Calculated properties

1. SrIrGe$_3$ (I4mm, no. 107), on the lattice of SrNiGe3: r2SCAN meta-GGA resistivity times mean free path, ρλ (along c) 13.76 10⁻¹⁶ Ω m²